Simulation summary

According to HSE06+D3, Ge₂P₂Se₆ in R3̄, No. 148 has a V/N of 23.7 A^3/atom.
According to r²SCAN+U, V₁₃O₁₆ in I4̄2m, No. 121 has a V/N of 10.4 A^3/atom.